First-principles data

Task: estimate the DFT-HSE06 result for CuPt-ordered Ga0.5Al0.5As.
Answer: calculated Eg^dir 1.778 eV

Experimentally, unstrained Cu2ZnSiS4 (wurtz-stannite, Pmn21) has a smallest direct gap of 3.39 eV (single crystal, E perpendicular to c, extrapolated to 0 K, piezoreflectance).
Q: What does DFT-r2SCAN give for Cu2ZnSiS4 [Pmn21] (+2.25% uniaxial strain along [001])?
A: The calculated Eg^dir is 1.728 eV.

Q: What does DFT-PBEsol give for Ga2TaAsO8 [Cmmm] (-1.2% biaxial strain in the (010) plane)?
A: The calculated Eg^dir is 1.315 eV.

Task: estimate the DFT (LDA) result for InAlBP3 [Cm] (lattice fixed to that of InAlBAs3).
Answer: calculated Eg^dir 0.799 eV